Calculated properties

* Ca3RhBi3 (Pmn21): r2SCAN+rVV10 density 7.11 g/cm^3, energy above the convex hull of competing phases 55 meV atom⁻¹, energy of cohesion 3.66 eV per atom, N(E_F) 0.31 per eV per atom